1. RuNi$_{3}$Al$_{4}$ (space group No. 123), (110) slab, 6.2 Å thick film: r2SCAN meta-GGA surface energy 1.88 J/m²
2. TiNiCu$_{2}$ (space group No. 11), (010) slab, 5.6 Å thick film: DFT (PBEsol) density of states within about 0.2 eV of the Fermi level 0.861 states/eV per atom